We ran HSE06 on neutral interstitial silicon (Si_{i}) in Mg4SnSiO8 (#12) (supercell size: 28 atoms) and found that its max. displacement of host atoms is 2.229 Å.